DFT results

compound; symmetry; system; method; remark; result; measured
SnFe; P6/mmm, #191; same cell size and shape as FeGe; DFT-PBEsol; -; "DOS within ~0.2 eV of EF 0.929 states/eV per atom; spin polarisation of the electronic states near the Fermi level -69.49 %; maximum atom-resolved spin moment 1.185 μ_B; volumetric magnetocrystalline anisotropy Kmc (positive for easy axis, negative for easy plane) 0.802 MJ/m³; orbital magnetic moment of the most magnetic element 0.050 μ_B"; unstrained SnFe (hexagonal, P6/mmm): ordered moment 1.5 μB (for Fe, neutron diffraction)
HfN; P63/mmc; -; MS-PBEl; doubtful; Fermi velocity averaged over the Fermi surface 5.159 10⁵ m/s; -
In₂Te; P6₃/mmc, #194; -; SCAN; -; DOS within ~0.2 eV of EF 0.245 states/eV per atom; -
Ba4YSbSe8; Cmmm; -; MACE-MPA-0 (machine-learned potential); without LO-TO splitting; highest phonon wavenumber at q = 0 (without LO–TO splitting) 230 1/cm; -
AlOs₈; I4/mmm, #139; same cell size and shape as Fe₈Al; DFT-PBEsol; -; DOS within ~0.2 eV of EF 0.878 states/eV per atom; -
Sn₂Ag₃Cu₃Sb₂; Pm, #6; -; DFT-PBEsol; -; ΔEf 0.06 eV atom⁻¹; -
Si₅Ge₆C; P3m1, #156; -; DFT-PBEsol; -; calculated band gap 0.00 eV; -
C14H20MnN2O10; P-1; -; vdW-DF2; -; maximum atom-resolved spin moment 4.524 μ_B; -
Ti₂V₂S₅Se₃; Pm, #6; -; rev-vdW-DF2; -; "DOS within ~0.4 eV of EF 0.574 states/eV per atom; spin polarisation of the electronic states near the Fermi level 22.36 %; maximum atom-resolved spin moment 0.716 μ_B"; -
U₃O₈; Cmmm, #65; +0.75% isotropic strain within the (010) plane; DFT-PBEsol; -; "length of lattice vector a 6.986 angstrom; b 11.43 angstrom; c lattice constant 4.156 angstrom; mass density 8.425 g/cm^3; avg. NN distance rNN 2.095 angstrom; shortest U–X distance (X in the first shell) 2.078 angstrom"; unstrained U3O8 (orthorhombic, Amm2): density 8.39 g/cm³ (theoretical density)
CdZn2STe2; C222; -1% biaxial strain in the (001) plane; DFT-PBEsol; -; calculated band gap 0.00 eV; -
MnRbFrF₅; Pmmm, #47; -; DFT-r2SCAN; -; Debye temperature (elastic) 202.5 K; -